DFT results

Calculations on C at the Σ5 (310)[001] symmetric tilt grain boundary in fcc Cu (one solute atom per 0.81 nm²) with r²SCAN (remark: this method missed its lab check) yield an impurity segregation energy at the preferred site with respect to an interstitial position in bulk Cu (negative = exothermic) of -0.96 eV.